First-principles data

Within harmonic transition-state theory on rev-vdW-DF2, the reaction CH2CHCHCH2* + O* → CH2CHCHCH* + OH* on Rh(100) (remark: this method missed its lab check on barriers) is found to have a log10 of the forward rate constant in s⁻¹ (200 °C, per site at unit coverages) of 2.0, a log10 of the forward rate constant in s⁻¹ (300 °C, per site at unit coverages) of 3.7, a log10 of the forward rate constant in s⁻¹ (400 °C, per site at unit coverages) of 4.9 and a log10 of the backward rate constant in s⁻¹ (300 °C, per site at unit coverages) of 4.0.
Within harmonic transition-state theory on rev-vdW-DF2, the surface reaction Si2Cl6* → SiCl2SiCl3* + Cl* over CoSi(100) (Co/Si termination) at an iPr-amd coverage of 1.3 per nm² (1.56 nm² cell, iPr-amd: N,N'-diisopropylacetamidinate) (remark: this method missed its lab check on clean surfaces' barriers; may be too fast, as any rise to the separated fragments isn't counted) is found to have a log10 of the forward rate constant in s⁻¹ (200 °C) of 11.8, a log10 of the forward rate constant in s⁻¹ (300 °C) of 12.0, a log10 of the forward rate constant in s⁻¹ (400 °C) of 12.1 and a log10 of the reaction probability per collision from the gas (300 °C, if the layer doesn't block it) of 0.0.
the reaction Ru(cymene)(chd)* → Ru(cyclo[CH2CHCHCHCHCH])(cymene)* + H* on Ru(0001) precovered with 5.0 O per nm² (1.59 nm² cell, chd: 1,3-cyclohexadiene, cymene: p-cymene) was studied in harmonic transition-state theory on rev-vdW-DF2 (remark: this method missed its lab check on clean surfaces' barriers; may be too fast, as any rise to the separated fragments isn't counted), where its log10 of the forward rate constant in s⁻¹ (200 °C) equals 5.5, its log10 of the forward rate constant in s⁻¹ (300 °C) equals 6.8 and its log10 of the forward rate constant in s⁻¹ (400 °C) equals 7.8.
the reaction Hf(NH2)CpCl2* → Hf(NH2)Cl2* + (Cp)* on Hf/N-terminated HfN(100) was studied in harmonic transition-state theory on optB88-vdW//rev-vdW-DF2 (remark: the same calculation in rev-vdW-DF2 missed its lab check on barriers; close to its periodic image, so may depend on the cell's size), where its log10 of the forward rate constant in s⁻¹ (200 °C) equals 6.2, its log10 of the forward rate constant in s⁻¹ (300 °C) equals 7.6, its log10 of the forward rate constant in s⁻¹ (400 °C) equals 8.6 and its log10 of the backward rate constant in s⁻¹ (300 °C, per site at unit coverages) equals 10.1.
Within harmonic transition-state theory on optB88-vdW//rev-vdW-DF2, the surface reaction CH2C(C)O_ads → CHC(C)O_ads + H_ads on RuAl(110), Al/Ru termination (remark: the same calculation in rev-vdW-DF2 missed its lab check on barriers) is found to have a log10 of the forward rate constant in s⁻¹ (200 °C) of 1.2, a log10 of the forward rate constant in s⁻¹ (300 °C) of 3.3, a log10 of the forward rate constant in s⁻¹ (400 °C) of 4.7 and a log10 of the backward rate constant in s⁻¹ (300 °C, per site at unit coverages) of 5.7.
the reaction MoCp(CO)2(NO)* + O* → MoCp(CO)(NO)* + CO2* on Mo(321) precovered with 10.8 O per nm² (in-plane cell area 1.67 nm²) was studied in harmonic transition-state theory on optB88-vdW//rev-vdW-DF2 (remark: the same calculation in rev-vdW-DF2 missed its lab check on clean surfaces' barriers; the barrier may be too high, as the path starts above the reactants' lowest state; the layer rearranges into a higher form than its reference, and a lower one may exist; may be too fast, as any rise to the separated fragments isn't counted), where its log10 of the forward rate constant in s⁻¹ (200 °C, per site at unit coverages) equals -18.6, its log10 of the forward rate constant in s⁻¹ (300 °C, per site at unit coverages) equals -13.1 and its log10 of the forward rate constant in s⁻¹ (400 °C, per site at unit coverages) equals -9.2.
the reaction Al(N(CH3)2)3* → Al(N(CH3)2)2* + N(CH3)2* on Al-terminated θ-CuAl2(001) precovered with 2.2 acac per nm² (1.83 nm² cell, acac: acetylacetonate) was studied in harmonic transition-state theory on rev-vdW-DF2 (remark: this method missed its lab check on clean surfaces' barriers; the surface itself rearranges; the layer rearranges into a higher form than its reference, and a lower one may exist; the layer has a lower arrangement that the search missed; may be too fast, as any rise to the separated fragments isn't counted), where its log10 of the forward rate constant in s⁻¹ (200 °C) equals -3.4, its log10 of the forward rate constant in s⁻¹ (300 °C) equals -0.5 and its log10 of the forward rate constant in s⁻¹ (400 °C) equals 1.5.
the elementary step CNH* + * → CN* + H* on Pt(111) was studied in harmonic transition-state theory on optB88-vdW//rev-vdW-DF2 (remark: the same calculation in rev-vdW-DF2 missed its lab check on barriers), where its log10 of the forward rate constant in s⁻¹ (200 °C) equals 1.2, its log10 of the forward rate constant in s⁻¹ (300 °C) equals 3.1, its log10 of the forward rate constant in s⁻¹ (400 °C) equals 4.5 and its log10 of the backward rate constant in s⁻¹ (300 °C, per site at unit coverages) equals 7.8.
Within harmonic transition-state theory on optB88-vdW//rev-vdW-DF2, the reaction NiCp(NO)* + H* → Ni(NO)* + CpH* on Ni/Si-terminated NiSi(010) (axes b < a < c) (remark: the same calculation in rev-vdW-DF2 missed its lab check on barriers; the path may rise further; only an estimate, as no saddle converged) is found to have a log10 of the forward rate constant in s⁻¹ (200 °C, per site at unit coverages) of -1.8, a log10 of the forward rate constant in s⁻¹ (300 °C, per site at unit coverages) of 0.8, a log10 of the forward rate constant in s⁻¹ (400 °C, per site at unit coverages) of 2.6 and a log10 of the backward rate constant in s⁻¹ (300 °C, per site at unit coverages) of -0.3.
the reaction Ir(MeCp)(cod)* → Ir(cod)* + (MeCp)* on Ir(211) precovered with 7.7 NH per nm² (1.82 nm² cell, cod: 1,5-cyclooctadiene) was studied in harmonic transition-state theory on optB88-vdW//rev-vdW-DF2 (remark: the same calculation in rev-vdW-DF2 missed its lab check on clean surfaces' barriers; may be too fast, as any rise to the separated fragments isn't counted), where its log10 of the forward rate constant in s⁻¹ (200 °C) equals -1.6, its log10 of the forward rate constant in s⁻¹ (300 °C) equals 0.3 and its log10 of the forward rate constant in s⁻¹ (400 °C) equals 1.6.
surface decomposition of CH3CH(CH2)NH2* to CH2CH(CH2)NH2* + H* on the Al termination of NiAl(100) was studied in harmonic transition-state theory on r²SCAN+rVV10//rev-vdW-DF2 (remark: the same calculation in rev-vdW-DF2 missed its lab check on barriers), where its log10 of the forward rate constant in s⁻¹ (200 °C) equals -1.4, its log10 of the forward rate constant in s⁻¹ (300 °C) equals 1.0, its log10 of the forward rate constant in s⁻¹ (400 °C) equals 2.6 and its log10 of the backward rate constant in s⁻¹ (300 °C, per site at unit coverages) equals -3.3.
cyclo[CH2CH2CH2CH2CH2CH](ads) → cyclo[CH2CH2CH2CH2CHCH](ads) + H(ads) on Si/Ti-terminated TiSi2(131) (C54 structure, axes a < b < c) was studied in harmonic transition-state theory on rev-vdW-DF2 (remark: this method missed its lab check on barriers), where its log10 of the forward rate constant in s⁻¹ (200 °C) equals 6.9, its log10 of the forward rate constant in s⁻¹ (300 °C) equals 8.1, its log10 of the forward rate constant in s⁻¹ (400 °C) equals 9.0 and its log10 of the backward rate constant in s⁻¹ (300 °C, per site at unit coverages) equals 10.3.
dissociation of adsorbed Mo(CO)6 into adsorbed Mo(CO)5 and CO on the Si-terminated (112) surface of tetragonal MoSi2 carrying 4.8 I atoms per nm² (in-plane cell area 1.65 nm²) was studied in harmonic transition-state theory on rev-vdW-DF2 (remark: this method missed its lab check on clean surfaces' barriers; may be too fast, as any rise to the separated fragments isn't counted), where its log10 of the forward rate constant in s⁻¹ (200 °C) equals -1.6, its log10 of the forward rate constant in s⁻¹ (300 °C) equals 0.8, its log10 of the forward rate constant in s⁻¹ (400 °C) equals 2.5 and its log10 of the reaction probability per collision from the gas (300 °C, if the layer doesn't block it) equals -13.1.
the surface reaction CH3C(CH)NC(CH2)NC(CH2)CH3* → CH3C(CH)NC(CH2)NC(CH2)CH2* + H* over η2-CuAl(001) (Al/Cu termination, b < c < a setting) was studied in harmonic transition-state theory on RPBE//rev-vdW-DF2, where its log10 of the forward rate constant in s⁻¹ (200 °C) equals 1.1, its log10 of the forward rate constant in s⁻¹ (300 °C) equals 3.0, its log10 of the forward rate constant in s⁻¹ (400 °C) equals 4.5 and its log10 of the backward rate constant in s⁻¹ (300 °C, per site at unit coverages) equals 8.6.
Within harmonic transition-state theory on optB88-vdW//rev-vdW-DF2, the reaction ZrCpCl3* + SiCl3* → ZrCpCl2* + SiCl4* on Si-terminated ZrSi2(021) (axes c < a < b) (remark: the same calculation in rev-vdW-DF2 missed its lab check on barriers; only an estimate, as no saddle converged; further bonds break past the saddle) is found to have a log10 of the forward rate constant in s⁻¹ (200 °C, per site at unit coverages) of 4.9, a log10 of the forward rate constant in s⁻¹ (300 °C, per site at unit coverages) of 6.2, a log10 of the forward rate constant in s⁻¹ (400 °C, per site at unit coverages) of 7.2 and a log10 of the backward rate constant in s⁻¹ (300 °C, per site at unit coverages) of 12.4.
the elementary step Al(CH3)3F* → Al(CH3)3* + F* on the Al termination of Al3Ta(110) at 8.6 nm⁻² C precoverage (in-plane cell area 1.4 nm²) was studied in harmonic transition-state theory on rev-vdW-DF2 (remark: this method missed its lab check on clean surfaces' barriers; the surface itself rearranges; the layer rearranges into a lower form than its reference; the layer has a lower arrangement that the search missed; counts from the reactant's rearranged layer; may include a further rebuilding of the surface; further bonds break past the saddle), where its log10 of the forward rate constant in s⁻¹ (200 °C) equals 4.3, its log10 of the forward rate constant in s⁻¹ (300 °C) equals 6.1 and its log10 of the forward rate constant in s⁻¹ (400 °C) equals 7.3.